DFT (PBEsol) predicts that Mo2S3 (P2_1/m, no. 11) ([010] axis strained by +1.5%, remaining dimensions unchanged) has a theoretical band gap of 0.00 eV.